LuMn2SiN [Cmcm]; r²SCAN; formation energy: -0.9 eV per atom
Ba24PaZr2TcO32 [P4/mmm]; r²SCAN; formation energy: -2.9 eV per atom
Cu2Ga2GeSiS8 [P1]; HSE; formation energy: -0.6 eV per atom
LiBaAl3N4 [P-1]; r2SCAN+rVV10; formation energy: -1.4 eV per atom
KLaMg3Sb4O15 [P-3]; r²SCAN; formation energy: -2.2 eV per atom
Mg2Sc2Ti2O9 [P-3c1]; HSE; formation energy: -3.3 eV per atom
BaSrSc8Ru6Sb2 [P4mm]; r²SCAN; formation energy: -0.8 eV per atom
Ti3Si [Cmcm], ISPIN = 1; r²SCAN; formation energy: -0.5 eV per atom
Hg11Cd15Te20Se6 [R3m]; r2SCAN+rVV10; formation energy: -0.4 eV per atom
Ta3NbNi12 [P4/mmm]; r²SCAN; formation energy: -0.3 eV per atom
LiPrO2 [P2_1/c]; r2SCAN+rVV10; formation energy: -3.0 eV per atom
GeC11F24 [P1]; rev-vdW-DF2; formation energy: -1.2 eV per atom
Sc4GaN3 [P6_3/mmc]; r²SCAN; formation energy: -1.8 eV per atom
Bi3SnO7 [C222_1]; r2SCAN+rVV10; formation energy: -1.4 eV per atom
Ga3AsSe3 [Pmm2]; r2SCAN+rVV10; formation energy: -0.6 eV per atom
Mn3ScN4 [Pm-3m]; r²SCAN; formation energy: -0.9 eV per atom